Simulation summary

Q: What does PET-OMat-S (machine-learned potential) give for rutile GeO₂ (P4₂/mnm) (+0.5% axial strain in the [100] direction)?
A: The energy difference ΔE with respect to the unstrained lattice is 0.081 meV per atom and the tension-positive uniaxial stress is 0.675 GPa.

Task: estimate the MACE-MPA-0 (machine-learned potential) result for MnCo₂Ni₈ (C2/m).
Answer: heat of formation -0.04 eV/atom

Task: estimate the GFN1-xTB (tight binding) result for ordered NiGe₀.₂₅Si₀.₇₅ (P4mm).
Answer: lowest q = 0 optical phonon frequency ν_opt (minus sign if imaginary) 22.46 cm-1

Q: What does rev-vdW-DF2 give for Ta₂PdPtGe₂ (Pmc2₁)?
A: The calculated bandgap energy is 0.00 eV.

Q: What does DFT (PBEsol) give for AuCu₅P (P4/mmm) (remark: doubtful: two programs disagree under PBEsol)?
A: The n(193 nm) is 1.332.

Task: estimate the r2SCAN meta-GGA result for ordered CuSn₀.₅Si₀.₅Cl₆ (P1̄).
Answer: largest atomic spin magnetic moment 0.507 Bohr magnetons

Task: estimate the DFT-LDA result for Na₂TlNbO₄ (I4̄2m) (+1% equibiaxial strain in (110)).
Answer: average electron effective mass 0.62 mₑ

Task: estimate the MACE-MPA-0 (machine-learned potential) result for Ga2CO (R-3m).
Answer: average volume per atom 11.6 A^3/atom

Q: What does MN15 give for Mo₃Se₄Te₂ (P3m1) (under 3 GPa)?
A: The calculated lowest direct bandgap is 2.454 eV.

Task: estimate the r2SCAN meta-GGA result for Ag₂HgSiSe₂Te₂ (Pm).
Answer: average volume per atom 28.5 A^3/atom

Q: What does HSE06 hybrid DFT give for ordered Mg₀.₂₅Cd₀.₅Hg₀.₂₅S (I4̄2m) (-0.8% axial strain in the [100] direction)?
A: The average volume per atom is 24.8 A^3/atom.

Task: estimate the rVV10 result for Kr (P63/mmc).
Answer: hole effective mass (harmonic mean over directions) 1.762 mₑ